Calculated properties

crystal & system & method & remark & surface-normal component of the infrared intensity per cell [km/mol] \\
\hline
OH-terminated amorphous SiO2 (4.1 OH nm⁻²) & band of the rock of CH3 bonded to C (2 modes per cell) at the reacting site after the step O-H* + SiMe3(NEt2) → O-SiMe2(NEt2)* + CH4, supercell cross-section 1.5 nm² & PBEsol & not checked against measurements; one small patch, and a learned potential made the glass; the product may have lower forms & 2.7 \\